Compound, System, Method, Remark, ¹⁷O QCC (C_Q) [MHz], η (EFG)
amorphous InGaZnO4 (a-InGaZnO4), "O atom (bonded to 2 Ga and 1 Zn; 2.90 Å from the defect) at an O vacancy holding two H (charge 0; as two H on metals; the missing O was bonded to 1 Ga and 3 Zn; nearest metals Zn at 1.7 Å, Zn at 1.9 Å, Zn at 2.5 Å, Ga at 3.1 Å and In at 3.4 Å)", r²SCAN, "such values missed their lab check; a learned potential made the glass; the sign means little, as η is near 1", 4.77, 0.91